First-principles data

1. cubic diamond (carbon), fluorine at an interstitial site (F_i), charge state -1: DFT (r2SCAN) (remark: rough, as an atom is too loosely held to be harmonic) spring constant for stretching between fluorine and the closest carbon atom 29.4 eV/Å², radial F–C force constant kr (2nd closest neighbouring C atom) 7.3 eV/Å², F–C stretching force constant for the 3rd nearest C atom 10.1 eV/Å², F–C stretching force constant for the 4th to 5th nearest C atoms 12.8 eV/Å²